First-principles data

crystal  system  method  remark  result
amorphous SiO2 with a surface Si-CH3 density of 4.1 nm⁻²  etch step (*O)2Si(CH3)2 + HCl(g) → (*O)2SiCl(CH3) + CH4(g) (HCl replacing CH3), at the Si that starts bonded to O at 1.64, O at 1.65, C at 1.84 and C at 1.85 Å, whose 1.84 Å bond breaks, 1.45 nm² cell  r2SCAN+rVV10  one patch of a glass that a learned potential made; one site of one small amorphous model; charges from the smooth valence density  net atomic charge of the reacting Si in the TS from Bader analysis 2.97 e; net atomic charge of the reacting C in the TS from Bader analysis -0.41 e; net atomic charge of the reacting Cl in the TS from Bader analysis -0.72 e; net atomic charge of the reacting H in the TS from Bader analysis 0.11 e
a-Si3N4 with an areal density of 4.3 per nm² for NH2 and 4.3 per nm² for NH  reaction Mo(NMe2)4 → MoC8H24N4* (in which the surface's N-Si bond parts; Mo(NMe2)4 = tetrakis(dimethylamido)molybdenum), 1.16 nm² cell  r2SCAN+rVV10  a structure isn't fully relaxed; one patch of a glass that a learned potential made; the slab has a lower form  partial charge of the reacting Si atom at the transition state from Bader analysis 3.08 e
otherwise H-terminated 4H-SiC(000-1) with bilayer steps  reaction H(g) + Cl* → HCl(g) (abstraction by a radical) at a surface Si atom at a step's edge, a neighbouring Si bears H, 2.62 nm² cell  r2SCAN+rVV10  -  QTAIM (Bader) charge of the reacting Si atom at the transition state 2.55 e; QTAIM (Bader) charge of the reacting Cl atom at the transition state -0.52 e; QTAIM (Bader) charge of the reacting H atom at the transition state 0.05 e
bare CoSi2(111) with the surface stacking sequence Si/Co/Si  reaction MoO2Cl2 → MoO2Cl* + Cl*, 1.10 nm² cell  r2SCAN+rVV10  other bonds change too  partial charge of the reacting Si atom at the transition state from Bader analysis 0.80 e; partial charge of the reacting Mo atom at the transition state from Bader analysis 1.28 e; partial charge of the reacting Cl atom at the transition state from Bader analysis -0.70 e
amorphous Ta2O5 with 4.7 OH per nm²  reaction C4H12NSi* + H2O → C4H13NOSi + H* at a full inhibitor layer of bis(dimethylamino)dimethylsilane (bound by SiMe2(NMe2)2 + H* → SiC4H12N* + C2H7N; 3.1 per nm²), 1.27 nm² cell  r2SCAN+rVV10  one patch of a glass that a learned potential made; the slab has a lower form  partial charge of the reacting Si atom at the transition state from Bader analysis 3.06 e; partial charge of the reacting H atom at the transition state from Bader analysis 0.67 e
hydroxylated wurtzite ZnO(0001) (5.6 bridging OH/nm²)  reaction O-H* + SiMe3(NMe2) → O-SiMe3* + HNMe2 (SiMe3(NMe2) = (dimethylamino)trimethylsilane), 1.08 nm² cell  r2SCAN+rVV10  the polar slab has an unscreened field  partial charge of the reacting Si atom at the transition state from Bader analysis 3.03 e; partial charge of the reacting N atom at the transition state from Bader analysis -1.24 e
amorphous TiO2 film surface with an areal OH density of 4.1/nm²  reaction O-[C3H9Si]* + MoO2Cl2 → O-MoOCl2(O[C3H9Si])* at a full inhibitor layer of (dimethylamino)trimethylsilane (bound by SiMe3(NMe2) + H* → SiC3H9* + C2H7N; 3.4 per nm²), 1.46 nm² cell  r2SCAN+rVV10  one patch of a glass that a learned potential made  partial charge of the reacting Si atom at the transition state from Bader analysis 3.00 e; partial charge of the reacting Mo atom at the transition state from Bader analysis 2.56 e
bare molybdenum(110)  reaction SiMe2(NMe2)2 → SiMe2(NMe2)* + NMe2* (SiMe2(NMe2)2 = bis(dimethylamino)dimethylsilane), 1.12 nm² cell  r2SCAN+rVV10  crowded by its periodic images  partial charge of the reacting Si atom at the transition state from Bader analysis 2.01 e; partial charge of the reacting N atom at the transition state from Bader analysis -1.20 e
bare copper(111)  reaction C3H7Cl2Si* + H2O → C3H8Cl2Si + OH* at a full inhibitor layer of trichloro(propyl)silane (bound by Si(nPr)Cl3 → SiC3H7Cl2* + Cl*; 2.0 per nm²), 1.48 nm² cell  r2SCAN+rVV10  -  partial charge of the reacting Si atom at the transition state from Bader analysis 2.25 e; partial charge of the reacting O atom at the transition state from Bader analysis -1.15 e; partial charge of the reacting H atom at the transition state from Bader analysis -0.03 e
amorphous HfO2 with 6.7 OH per nm²  reaction C3H9Si* + H2O → C3H10OSi + H* at a full inhibitor layer of chlorotrimethylsilane (bound by SiMe3Cl + H* → SiC3H9* + HCl; 2.5 per nm²), 1.19 nm² cell  r2SCAN+rVV10  one patch of a glass that a learned potential made  partial charge of the reacting Si atom at the transition state from Bader analysis 3.04 e; partial charge of the reacting H atom at the transition state from Bader analysis 0.63 e
NiSi(010) (bare, space group Pnma, shortest axis b)  reaction Ru(tmm)(CO)3 → Ru(tmm)(CO)2* + CO* (Ru(tmm)(CO)3 = tricarbonyl(trimethylenemethane)ruthenium) at a full inhibitor layer of (dimethylamino)trimethylsilane (bound by SiMe3(NMe2) → SiC5H14N* + ½ H2; 0.9 per nm²), 1.13 nm² cell  r2SCAN+rVV10  the slab has a lower form  partial charge of the reacting Si atom at the transition state from Bader analysis 1.07 e; partial charge of the reacting Ru atom at the transition state from Bader analysis 0.52 e; partial charge of the reacting C atom at the transition state from Bader analysis 0.13 e
a-WO3 surface (4.1 OH nm⁻²) representing the native oxide of tungsten  reaction O-[C3H9Si]* + MoO2Cl2 → O-MoOCl2(O[C3H9Si])* at a full inhibitor layer of (dimethylamino)trimethylsilane (bound by SiMe3(NMe2) + H* → SiC3H9* + C2H7N; 2.7 per nm²), less one molecule per cell,, 1.46 nm² cell  r2SCAN+rVV10  one patch of a glass that a learned potential made  partial charge of the reacting Si atom at the transition state from Bader analysis 3.01 e; partial charge of the reacting Mo atom at the transition state from Bader analysis 2.57 e